DFT results

## BiSbSe3, two-dimensional structure, under an in-plane biaxial strain of +4%
PBEsol results
E_strain: 22.84 meV/atom
mean normal membrane stress (tension positive): 3.083 N/m